Q: What does r²SCAN+rVV10 give for the etch step (*O)3SiF + HF(g) → (*O)2SiF2 + *OH (HF breaking the Si-O back bond) on α-cristobalite SiO2(101) with 4.9 NH2 per 100 Å² (cell area 1.63 nm²) (remark: this method missed its lab check on barriers; the surface is metastable, as it has a lower form)?
A: The activation barrier relative to the adsorbed reactants is 1.40 eV, the E(TS) − E(separated reactants) is 0.72 eV and the reverse barrier is 0.69 eV.

Q: What does HSE06 ΔSCF on r²SCAN+rVV10 geometries give for a surface Hf atom (bonded to 4 O, and to C of the adsorbate; 0.8 Å below the adsorbate-free surface's top heavy atom) beside intact adsorbed C2H4 on pristine monoclinic HfO2(001) (coverage 0.95 × 10¹⁴ cm⁻²) (remark: its lab check passed, but had no case like this; the surface is metastable, as it has a lower form; a bond of the surface opens; less sure for a transition metal in a compound)?
A: The Hf 4f7/2 relative binding energy (substrate line set to zero) is -0.34 eV.